Calculated properties

Within r2SCAN, BaCaSiO4 in P21/m (remark: has imaginary modes; without LO-TO splitting) is found to have a highest zone-center phonon of 943 cm-1.